LDA predicts that vacancy-compensated Sr-doped Pca2₁ HfO2, Sr on 3.12% of cation sites and vacancies on 1.56% of O sites ((111) film, +1% biaxial strain, Hf31SrO63 SQS cell, homogeneous polarization switching via the tetragonal phase) (remark: the same calculation in r2SCAN+rVV10 missed its lab check; the tetragonal structure is distorted; real films switch at far lower fields) has an E_c (intrinsic, max. path slope, forward) of 15.4 MV/cm and an intrinsic coercive field from the maximum slope of the switching path, backward of 8.9 MV/cm.
r2SCAN+rVV10 gives polar orthorhombic (Pca21) HfO2 with Si on 6.25% of the cation sites ((111) film at 0% biaxial strain, one quasi-random Hf30Si2O64 cell, uniform polarization reversal with the polar and spacer layers swapping roles) (remark: this method missed its lab check; another path to the same state is lower; real films switch at far lower fields) an E_c (intrinsic, max. path slope, forward) of 9.1 MV/cm and an intrinsic coercive field from the maximum slope of the switching path, backward of 9.2 MV/cm.
PBEsol gives wurtzite Ga0.75Sc0.25N with Y on 4.17% of the cation sites (stress-free, one quasi-random Ga34Sc12Y2N48 cell, uniform polarization reversal through the layered hexagonal structure) (remark: the same calculation in r2SCAN+rVV10 missed its lab check; real films switch at far lower fields) an E_c (intrinsic, max. path slope, forward) of 21.3 MV/cm and an intrinsic coercive field from the maximum slope of the switching path, backward of 21.3 MV/cm.
r2SCAN predicts that vacancy-compensated Sc-doped Pca2₁ Hf0.5Zr0.5O2, Sc on 12.5% of cation sites and vacancies on 3.12% of O sites (stress-free, single Hf14Zr14Sc4O62 special quasirandom structure, collective polarization reversal through the Pbcm intermediate with oxygen crossing the cation planes) (remark: the same calculation in r2SCAN+rVV10 missed its lab check; real films switch at far lower fields) has an E_c (intrinsic, max. path slope, forward) of 19.6 MV/cm and an intrinsic coercive field from the maximum slope of the switching path, backward of 20.6 MV/cm.
r2SCAN predicts that O-doped wurtzite Al0.75Sc0.25N with O on 12.5% of anion sites and charge-compensating vacancies on 4.17% of cation sites (zero stress, single Al34Sc12N42O6 SQS, homogeneous polarization switching via the nonpolar h-BN-like phase) (remark: the same calculation in r2SCAN+rVV10 missed its lab check; real films switch at far lower fields) has an E_c (intrinsic, max. path slope, forward) of 20.4 MV/cm and an intrinsic coercive field from the maximum slope of the switching path, backward of 17.0 MV/cm.
PBEsol gives La,Sc-codoped polar orthorhombic (Pca2_1) Hf0.5Zr0.5O2 with La on 3.12% and Sc on 3.12% of the cation sites and compensating vacancies on 1.56% of the O sites (mechanically free, single SQS configuration Hf15Zr15LaScO63, uniform polarization flip, spacer layers turn polar and polar layers turn into spacers) (remark: the same calculation in r2SCAN+rVV10 missed its lab check; another path to the same state is lower; real films switch at far lower fields) an E_c (intrinsic, max. path slope, forward) of 16.2 MV/cm and an intrinsic coercive field from the maximum slope of the switching path, backward of 13.5 MV/cm.
LDA gives vacancy-compensated Sr-doped Pca2₁ HfO2, Sr on 6.25% of cation sites and vacancies on 3.12% of O sites (stress-free, single Hf30Sr2O62 special quasirandom structure, collective polarization reversal through the Pbcm intermediate with oxygen crossing the cation planes) (remark: the same calculation in r2SCAN+rVV10 missed its lab check; real films switch at far lower fields) an E_c (intrinsic, max. path slope, forward) of 19.2 MV/cm and an intrinsic coercive field from the maximum slope of the switching path, backward of 19.2 MV/cm.
r2SCAN+rVV10 predicts that polar orthorhombic (Pca21) Hf0.5Zr0.5O2 with Sc on 6.25% of the cation sites, compensating vacancies on 1.56% of the O sites and uncompensated vacancies on 1.56% of the O sites (stress-free, one quasi-random Hf15Zr15Sc2O62 cell, uniform polarization reversal through the tetragonal structure) (remark: this method missed its lab check; real films switch at far lower fields) has an E_c (intrinsic, max. path slope, forward) of 11.1 MV/cm and an intrinsic coercive field from the maximum slope of the switching path, backward of 9.9 MV/cm.
r2SCAN+rVV10 predicts that Hf0.5Zr0.5O2 (Pca2₁) doped with Ge at 6.25% of the cation sublattice (uniform switching with polar-spacer interchange, (111) film, ε_biax = 0%, one quasirandom Hf15Zr15Ge2O64 cell) (remark: this method missed its lab check; another path to the same state is lower; real films switch at far lower fields) has an E_c (intrinsic, max. path slope, forward) of 9.7 MV/cm and an intrinsic coercive field from the maximum slope of the switching path, backward of 10.0 MV/cm.
LDA gives wurtzite AlN with 16.7% Mg and 8.33% V on the cation sublattice (zero stress, single Al36Mg8V4N48 SQS, homogeneous polarization switching via the nonpolar h-BN-like phase) (remark: the same calculation in r2SCAN+rVV10 missed its lab check; real films switch at far lower fields) an E_c (intrinsic, max. path slope, forward) of 19.1 MV/cm and an intrinsic coercive field from the maximum slope of the switching path, backward of 18.1 MV/cm.
PBEsol predicts that Pca2₁ HfO2 (stress-free, uniform polarization reversal with the polar and spacer layers swapping roles) (remark: the same calculation in r2SCAN+rVV10 missed its lab check; another path to the same state is lower; real films switch at far lower fields) has an E_c (intrinsic, max. path slope, forward) of 16.7 MV/cm and an intrinsic coercive field from the maximum slope of the switching path, backward of 16.7 MV/cm.
r2SCAN+rVV10 predicts that vacancy-compensated Sc-doped Pca2₁ Hf0.5Zr0.5O2, Sc on 6.25% of cation sites and vacancies on 1.56% of O sites (uniform switching with polar-spacer interchange, (001) film, ε_biax = +2%, one quasirandom Hf15Zr15Sc2O63 cell) (remark: this method missed its lab check; the path passes a structure below both polar states; real films switch at far lower fields) has an E_c (intrinsic, max. path slope, forward) of 26.5 MV/cm and an intrinsic coercive field from the maximum slope of the switching path, backward of 23.6 MV/cm.
r2SCAN gives vacancy-compensated Y-doped Pca2₁ Hf0.5Zr0.5O2, Y on 6.25% of cation sites and vacancies on 1.56% of O sites (zero stress, single Hf15Zr15Y2O63 SQS, homogeneous polarization switching via the tetragonal phase) (remark: the same calculation in r2SCAN+rVV10 missed its lab check; real films switch at far lower fields) an E_c (intrinsic, max. path slope, forward) of 11.3 MV/cm and an intrinsic coercive field from the maximum slope of the switching path, backward of 8.4 MV/cm.
r2SCAN predicts that Al,Si-codoped polar orthorhombic (Pca2_1) HfO2 with Al on 6.25% and Si on 3.12% of the cation sites and compensating vacancies on 1.56% of the O sites (stress-free, single Hf29Al2SiO63 special quasirandom structure, collective polarization reversal through the Pbcm intermediate with oxygen crossing the cation planes) (remark: the same calculation in r2SCAN+rVV10 missed its lab check; real films switch at far lower fields) has an E_c (intrinsic, max. path slope, forward) of 23.8 MV/cm and an intrinsic coercive field from the maximum slope of the switching path, backward of 18.0 MV/cm.
r2SCAN predicts that vacancy-compensated Ba-doped Pca2₁ ZrO2, Ba on 3.12% of cation sites and vacancies on 1.56% of O sites (+2% biaxially strained (111) film, disorder represented by a single Zr31BaO63 SQS, concerted polarization flip via Pbcm as the oxygens pass between cations from one side of their plane to the other) (remark: the same calculation in r2SCAN+rVV10 missed its lab check; real films switch at far lower fields) has an E_c (intrinsic, max. path slope, forward) of 15.9 MV/cm and an intrinsic coercive field from the maximum slope of the switching path, backward of 14.3 MV/cm.
r2SCAN predicts that vacancy-compensated Bi-doped Pca2₁ ZrO2, Bi on 18.8% of cation sites and vacancies on 4.69% of O sites (stress-free, single Zr26Bi6O61 special quasirandom structure, collective polarization reversal through the Pbcm intermediate with oxygen crossing the cation planes) (remark: the same calculation in r2SCAN+rVV10 missed its lab check; a more distorted form of the stress-free polar phase is lower; real films switch at far lower fields) has an E_c (intrinsic, max. path slope, forward) of 16.3 MV/cm and an intrinsic coercive field from the maximum slope of the switching path, backward of 11.1 MV/cm.
LDA predicts that vacancy-compensated Gd-doped Pca2₁ Hf0.5Zr0.5O2, Gd on 6.25% of cation sites and vacancies on 1.56% of O sites (+1% biaxially strained (001) film, disorder represented by a single Hf15Zr15Gd2O63 SQS, concerted polarization flip via Pbcm as the oxygens pass between cations from one side of their plane to the other) (remark: the same calculation in r2SCAN+rVV10 missed its lab check; real films switch at far lower fields) has an E_c (intrinsic, max. path slope, forward) of 17.0 MV/cm and an intrinsic coercive field from the maximum slope of the switching path, backward of 16.3 MV/cm.
r2SCAN gives polar orthorhombic (Pca21) ZrO2 with Y on 6.25% of the cation sites and Ta on 6.25% of the cation sites ((001) film at +2% biaxial strain, one quasi-random Zr28Y2Ta2O64 cell, uniform polarization reversal with the polar and spacer layers swapping roles) (remark: the same calculation in r2SCAN+rVV10 missed its lab check; real films switch at far lower fields) an E_c (intrinsic, max. path slope, forward) of 22.3 MV/cm and an intrinsic coercive field from the maximum slope of the switching path, backward of 29.6 MV/cm.
LDA gives polar orthorhombic (Pca21) HfO2 with La on 6.25% of the cation sites, Y on 6.25% of the cation sites and compensating vacancies on 3.12% of the O sites (stress-free, one quasi-random Hf28La2Y2O62 cell, uniform polarization reversal through the tetragonal structure) (remark: the same calculation in r2SCAN+rVV10 missed its lab check; includes an atom's hop to another site; the tetragonal structure is distorted; real films switch at far lower fields) an E_c (intrinsic, max. path slope, forward) of 9.1 MV/cm and an intrinsic coercive field from the maximum slope of the switching path, backward of 12.0 MV/cm.
r2SCAN+rVV10 gives wurtzite GaN with Sc on 25% of the cation sites (stress-free, one quasi-random Ga36Sc12N48 cell, uniform polarization reversal through the layered hexagonal structure) (remark: this method missed its lab check; real films switch at far lower fields) an E_c (intrinsic, max. path slope, forward) of 25.6 MV/cm and an intrinsic coercive field from the maximum slope of the switching path, backward of 25.4 MV/cm.
r2SCAN gives polar orthorhombic (Pca21) ZrO2 with La on 6.25% of the cation sites and Ta on 6.25% of the cation sites (mechanically free, single SQS configuration Zr28La2Ta2O64, uniform polarization flip, spacer layers turn polar and polar layers turn into spacers) (remark: the same calculation in r2SCAN+rVV10 missed its lab check; real films switch at far lower fields) an E_c (intrinsic, max. path slope, forward) of 6.9 MV/cm and an intrinsic coercive field from the maximum slope of the switching path, backward of 8.3 MV/cm.
r2SCAN gives ZrO2 (Pca2₁) doped with Ce at 6.25% of the cation sublattice (-3% biaxially strained (001) film, disorder represented by a single Zr30Ce2O64 SQS, concerted polarization flip via Pbcm as the oxygens pass between cations from one side of their plane to the other) (remark: the same calculation in r2SCAN+rVV10 missed its lab check; real films switch at far lower fields) an E_c (intrinsic, max. path slope, forward) of 15.0 MV/cm and an intrinsic coercive field from the maximum slope of the switching path, backward of 14.9 MV/cm.
r2SCAN gives wurtzite GaN with 25% Zn and 25% Zr on the cation sublattice (zero stress, single Ga24Zn12Zr12N48 SQS, homogeneous polarization switching via the nonpolar h-BN-like phase) (remark: the same calculation in r2SCAN+rVV10 missed its lab check; real films switch at far lower fields) an E_c (intrinsic, max. path slope, forward) of 17.6 MV/cm and an intrinsic coercive field from the maximum slope of the switching path, backward of 18.6 MV/cm.
PBEsol gives wurtzite GaN with 16.7% La on the cation sublattice ((0001) film, +3% biaxial strain, Ga40La8N48 SQS cell, homogeneous polarization switching via the h-BN-like structure) (remark: the same calculation in r2SCAN+rVV10 missed its lab check; real films switch at far lower fields) an E_c (intrinsic, max. path slope, forward) of 29.5 MV/cm and an intrinsic coercive field from the maximum slope of the switching path, backward of 29.5 MV/cm.
PBEsol predicts that polar orthorhombic (Pca21) HfO2 with La on 6.25% of the cation sites and Mo on 3.12% of the cation sites (stress-free, single Hf29La2MoO64 special quasirandom structure, collective polarization reversal through the Pbcm intermediate with oxygen crossing the cation planes) (remark: the same calculation in r2SCAN+rVV10 missed its lab check; real films switch at far lower fields) has an E_c (intrinsic, max. path slope, forward) of 17.9 MV/cm and an intrinsic coercive field from the maximum slope of the switching path, backward of 18.0 MV/cm.
LDA predicts that polar orthorhombic (Pca21) HfO2 with Ce on 6.25% of the cation sites ((111) film at 0% biaxial strain, one quasi-random Hf30Ce2O64 cell, uniform polarization reversal with oxygen crossing the cation planes, through Pbcm) (remark: the same calculation in r2SCAN+rVV10 missed its lab check; real films switch at far lower fields) has an E_c (intrinsic, max. path slope, forward) of 19.6 MV/cm and an intrinsic coercive field from the maximum slope of the switching path, backward of 19.8 MV/cm.
r2SCAN+rVV10 predicts that polar orthorhombic (Pca21) ZrO2 with Gd on 6.25% of the cation sites and Ta on 6.25% of the cation sites (zero stress, single Zr28Gd2Ta2O64 SQS, homogeneous polarization switching via the tetragonal phase) (remark: this method missed its lab check; probably an upper bound; real films switch at far lower fields) has an E_c (intrinsic, max. path slope, forward) of 10.1 MV/cm and an intrinsic coercive field from the maximum slope of the switching path, backward of 8.8 MV/cm.
r2SCAN+rVV10 gives vacancy-compensated Y-doped Pca2₁ ZrO2, Y on 6.25% of cation sites and vacancies on 1.56% of O sites (+2% biaxially strained (001) film, disorder represented by a single Zr30Y2O63 SQS, concerted polarization flip via Pbcm as the oxygens pass between cations from one side of their plane to the other) (remark: this method missed its lab check; real films switch at far lower fields) an E_c (intrinsic, max. path slope, forward) of 14.7 MV/cm and an intrinsic coercive field from the maximum slope of the switching path, backward of 13.9 MV/cm.
r2SCAN+rVV10 predicts that polar orthorhombic (Pca21) Hf0.5Zr0.5O2 with N on 3.12% of the anion sites and compensating vacancies on 1.56% of the O sites (stress-free, one quasi-random Hf16Zr16O61N2 cell, uniform polarization reversal with oxygen crossing the cation planes, through Pbcm) (remark: this method missed its lab check; real films switch at far lower fields) has an E_c (intrinsic, max. path slope, forward) of 17.8 MV/cm and an intrinsic coercive field from the maximum slope of the switching path, backward of 17.1 MV/cm.
LDA gives wurtzite AlN with 8.33% B on the cation sublattice (zero stress, single Al44B4N48 SQS, homogeneous polarization switching via the nonpolar h-BN-like phase) (remark: the same calculation in r2SCAN+rVV10 missed its lab check; real films switch at far lower fields) an E_c (intrinsic, max. path slope, forward) of 30.7 MV/cm and an intrinsic coercive field from the maximum slope of the switching path, backward of 30.6 MV/cm.
r2SCAN+rVV10 gives polar orthorhombic (Pca21) Hf0.5Zr0.5O2 with Lu on 12.5% of the cation sites and Nb on 12.5% of the cation sites (stress-free, one quasi-random Hf12Zr12Lu4Nb4O64 cell, uniform polarization reversal through the tetragonal structure) (remark: this method missed its lab check; real films switch at far lower fields) an E_c (intrinsic, max. path slope, forward) of 10.7 MV/cm and an intrinsic coercive field from the maximum slope of the switching path, backward of 11.9 MV/cm.
LDA gives wurtzite AlN with 16.7% Zn and 16.7% Hf on the cation sublattice (zero stress, single Al32Zn8Hf8N48 SQS, homogeneous polarization switching via the nonpolar h-BN-like phase) (remark: the same calculation in r2SCAN+rVV10 missed its lab check; real films switch at far lower fields) an E_c (intrinsic, max. path slope, forward) of 17.2 MV/cm and an intrinsic coercive field from the maximum slope of the switching path, backward of 17.1 MV/cm.